Simulation summary

ωB97M-V//ωB97X-D3(BJ) run on gas-phase dissociation GaMe(NH3)⁺ → Ga(NH3)⁺ + CH3 (remark: not checked against measurements) finished: dissociation energy at 0 K = 0.89 eV
ωB97M-V//ωB97X-D3(BJ) run on the gas-phase dissociation BMe2(SMe)⁺ → BMe(SMe)⁺ + CH3 (remark: not checked against measurements) finished: dissociation energy at 0 K = 1.67 eV
ωB97M-V//ωB97X-D3(BJ) run on gas-phase dissociation TiCp2Cl2⁺ → TiCpCl2 + Cp⁺ (remark: not checked against measurements) finished: dissociation energy at 0 K = 2.23 eV
ωB97M-V//ωB97X-D3(BJ) run on the gas-phase dissociation WO2(OEt)2⁺ → WO(OEt)2 + O⁺ (remark: not checked against measurements) finished: dissociation energy at 0 K = 10.69 eV
ωB97M-V//ωB97X-D3(BJ) run on gas-phase dissociation WF5(NEt2)⁻ → WF5⁻ + NEt2 (remark: not checked against measurements) finished: dissociation energy at 0 K = 3.30 eV
ωB97M-V//ωB97X-D3(BJ) run on gas-phase fragmentation of precursor ion Ta(SH)4⁺ to product ion Ta(SH)3⁺ and neutral SH (remark: not checked against measurements) finished: dissociation energy at 0 K = 3.86 eV
ωB97M-V//ωB97X-D3(BJ) run on gas-phase dissociation MoCl(NCMe)⁺ → Mo(NCMe)⁺ (rearranged) + Cl, NCMe: acetonitrile (remark: not checked against measurements) finished: dissociation energy at 0 K = 3.32 eV
ωB97M-V//ωB97X-D3(BJ) run on gas-phase dissociation MgCpBr⁻ → MgBr + Cp⁻ (remark: not checked against measurements) finished: dissociation energy at 0 K = 2.12 eV